DFT results

monoclinic indium monoselenide | PBE+D3(BJ) | shortest In nearest-neighbor distance: 2.689 Å
monoclinic indium oxide [C2/m, #12] | r2SCAN | shortest In nearest-neighbor distance: 2.083 Å